With HISS, we obtain for Sn on Ga's site with added F near the interface of amorphous SiO2 on amorphous InGaZnO4 (model 2) (2.5 Å into the amorphous InGaZnO4 from interface 1) (remark: one site in one model; one charge is only metastable; includes a wider rearrangement of the stack; the same calculation in HSE06 missed its lab check) a trap energy ET − EV for the +1/0 transition, with respect to the a-InGaZnO4 valence band of -1.60 eV.
Calculations on an O vacancy near the interface of amorphous HfO2 on amorphous InGaZnO4 (6.4 Å into the amorphous InGaZnO4 from interface 1, at a site bonded to 1 Ga + 2 In + 1 Zn) with TASK (remark: one site in one model; the glass itself may hold the carrier; the defect moves or rebonds away from this site; not converged with the cell's size; a lower structure may be missing; the same calculation in HSE06 missed its lab check) yield a trap energy ET − EV for the +2/0 transition, with respect to the a-InGaZnO4 valence band of 2.41 eV.
Calculations on an O vacancy decorated with H and F near the interface of amorphous Al2O3 on amorphous InGaZnO4 (0.7 Å into the amorphous InGaZnO4 from interface 2) with DFT-HSE06 (remark: one site in one model; a metastable level; this method missed its lab check) yield a trap energy ET − EV for the +1/0 transition, with respect to the a-InGaZnO4 valence band of 1.23 eV.